Computed values

## La3CuO in Cmcm, orthorhombic
r²SCAN results
resistivity times mean free path along worst axis: 44.8 ×10⁻¹⁶ Ω m²